First-principles data

AlPb (space group P4/mmm) by PET-OMAD-S (machine-learned potential) (remark: doubtful: the cell and its end members may not have kept one structure) => enthalpy of mixing ΔH_mix with respect to pure Fm-3m lead and Fm-3m aluminum 261.4 meV atom⁻¹